Computed values

PBE0-D3(BJ) predicts that gaseous Te(NHtBu)2 has a permanent electric dipole moment of 1.94 D, a HOMO energy level of -5.84 eV, a calculated HOMO–LUMO gap of 5.47 eV, a ZPE correction to the electronic energy of 724.7 kJ/mol, a S°(298 K) of 507 J/(mol K) and an ω of the strongest IR band (harmonic) of 1245 cm⁻¹.
r2SCAN predicts that scandium replacing gallium in GaInZnO4 in R3m has a scandium Bader net charge at a total defect charge of 0 of 2.07 e.
HSE06 gives copper replacing magnesium in MgO (remark: less sure for a partly filled d or f shell; the host's gap may be too narrow; this method missed its lab check) a charge-state transition level (0/+) referenced to the VBM of 1.36 eV, a donor ionization energy (0/+) of 5.18 eV, an acceptor ionization energy (-/0) of 3.83 eV and a charge-state transition level (-/0) under the CBM of 2.71 eV.
optB86b-vdW predicts that a heterostructure of monolayer InSe on polar monolayer α-In2Se3 (1×1 on 1×1 cells, the polar layer strained to fit, the polar layer's dipole towards InSe, which lies on its fourfold side) (remark: not checked against measurements) has an interlayer BE of 19.10 meV/Å², an interlayer distance between facing atomic planes of 2.960 Å and a ΔV (vacuum above minus vacuum below) of 1.171 V.
r2SCAN+rVV10 gives one Cu atom on free-standing monolayer 1H-MoSe2 with a vacancy of one Mo and all its six Se neighbours (where it lands) a q_Bader(Cu) of -0.10 e and a nearest-neighbor Cu–Mo distance of 2.94 Å.
r2SCAN+rVV10 gives perovskite LaScO3 ((110) film at 0% biaxial strain, space group P-1) (remark: not checked against measurements) a normalised weight w_O at the valence band edge of 0.95, a Sc contribution to the conduction band minimum of 0.58 and a La contribution to the conduction band minimum of 0.37.
ωB97M-V//ωB97X-D3(BJ) predicts that the reactant complex of the gas-phase reaction HN(CH3)2 + Si(OH)(OSiH3)3 → H2O + Si(OSiH3)3(N(CH3)2) (singlet; second reactant: a molecular model of a lone silanol; surface modeled: silica) (remark: not checked against measurements) has a H_rel (298 K, separated reactants as zero) of -29.5 kJ/mol.
rev-vdW-DF2 predicts that the reaction Al(hfac)* → Al* + hfac* on Rh(211) (hfac: hexafluoroacetylacetonate) (remark: this method puts whole depositions too far uphill) has a reaction energy with each species adsorbed separately of 1.06 eV.